formula  case  theory  Bader charge of the N atom in charge state 0 [e]  Bader charge of the N atom in charge state -1 [e]
3R-molybdenum disulfide  N_S, substitutional site 3a, coordination number 3 with Mo ligands, mean bond length at the site 2.40 Å  r2SCAN+rVV10  -1.12  -1.17